At the r2SCAN+rVV10 level, Ti at the coincidence interface of Cu(111) with two sheets of graphene (substituting for Cu 0.7 Å from the interface plane, one solute atom per 0.66 nm², matched at 12:13 surface cells, rotated by 16.1°, graphene strained by -1.5% and -1.5%) (remark: not checked against measurements; an idealized interface, with no sites tried inside the graphene) shows a dopant or impurity segregation energy, bulk Cu substitutional site as zero (negative if trapped) of -0.13 eV.
According to r2SCAN meta-GGA, Ni solute at a Σ27 [1-10](115) symmetric tilt GB in FCC Cu (solute on the Cu site 2.6 Å away from the interface plane, boundary area of 1.00 nm² per solute atom) (remark: this method missed its lab check) has a dopant or impurity segregation energy, bulk Cu substitutional site as zero (negative if trapped) of 0.03 eV.
According to r2SCAN meta-GGA, Te at the coincidence interface of Cu(111) with Ru(0001) (one solute atom per 0.72 nm², matched at 13:12 surface cells, rotated by 16.1°, Ru strained by -2.7% and -2.7%) (remark: not checked against measurements; an idealized interface, with no sites tried inside the Ru) has a solute binding energy at the most stable site relative to a substitutional site in bulk Cu, negative if bound of -0.45 eV.
According to r2SCAN meta-GGA, Hf at the coincidence interface of Cu(111) with Si-terminated 3C-SiC(111) (substituting for Cu 0.9 Å from the interface plane, one solute atom per 0.72 nm², matched at 13:9 surface cells, rotated by 13.9°, SiC strained by -1.4% and -1.4%) (remark: not checked against measurements; an idealized interface, with no sites tried inside the SiC) has a dopant or impurity segregation energy, bulk Cu substitutional site as zero (negative if trapped) of -0.63 eV.
At the r2SCAN meta-GGA level, Hf at the coincidence interface of Cu(111) with Al-terminated α-Al2O3(0001) (one solute atom per 0.72 nm², matched at 13:4 surface cells, rotated by 13.9°, Al2O3 strained by -4.2% and -4.2%) (remark: not checked against measurements; an idealized interface, with no sites tried inside the Al2O3; the cell's two interfaces act on each other across the thin layer) shows a solute binding energy at the most stable site relative to a substitutional site in bulk Cu, negative if bound of -2.26 eV.